Simulation summary

When rhombohedral Al3CrZn2O8 in R-3m, No. 166 is calculated with revTPSS, the theoretical electronic band gap is 2.52 eV.
When wurtzite LiBr in P6_3mc, No. 186 is calculated with GW (G₀W₀@PBE), the theoretical minimum direct energy gap is 7.397 eV. In experiments on LiBr (Fm-3m), the band gap is 7.9 eV.
We ran DFT (PBEsol) on tetragonal Ir4MnGd2As3 in P-4m2, No. 115 and found that its compression modulus is 179 GPa.
When triclinic C6H14Fe2N4O4Se2 in P-1, No. 2 is calculated with r2SCAN+D3(BJ), the theoretical minimum direct energy gap is 1.697 eV.